Simulation summary

- transfer of one oxygen atom from HCHO* to the surface, leaving CH2*, on Ir(111) initially covered with 1.9 Cp rings/nm², surface cell area 1.61 nm²: RPBE//rev-vdW-DF2 (remark: the layer has a lower arrangement that the search missed; the clean surface's cell may differ in width) ΔETS relative to the clean surface (gas-phase reference for both) 0.15 eV
- Ru(CO)5* + O* → Ru(CO)4* + CO2* on Ru(0001) (5.0 O/nm² precoverage), surface cell area 1.59 nm²: optB88-vdW//rev-vdW-DF2 (remark: the same calculation in rev-vdW-DF2 missed its lab check on clean surfaces' barriers; the barrier may be far too high, as the path may not begin at the reactant's lowest pose; the clean surface was searched harder than the layer; the clean surface's cell may differ in width; the clean surface's value is doubtful) ΔETS relative to the clean surface (gas-phase reference for both) 2.18 eV
- the reaction HCOOH* → HCOO* + H* on Rh(111) precovered with 1.3 acac per nm², 1.57 nm² cell, acac: acetylacetonate: rev-vdW-DF2 (remark: this method missed its lab check on clean surfaces' barriers; the clean surface's value is doubtful; the clean surface's cell may differ in width) ΔETS relative to the clean surface (gas-phase reference for both) -0.07 eV
- transfer of one iodine atom from CH3CH2I* to the surface, leaving C2H5*, on Mo(110) initially covered with 2.3 Cp rings/nm², surface cell area 1.75 nm²: RPBE//rev-vdW-DF2 (remark: the clean surface's cell may differ in width) ΔETS relative to the clean surface (gas-phase reference for both) 0.48 eV
- SiCl4* → SiCl3* + Cl* on a NiSi(111) slab (Ni/Si-terminated) with a preadsorbed EtCp coverage of 1.9 nm⁻², surface cell area 1.54 nm²: rev-vdW-DF2 (remark: this method missed its lab check on clean surfaces' barriers; the clean surface's cell may differ in width) ΔETS relative to the clean surface (gas-phase reference for both) -0.05 eV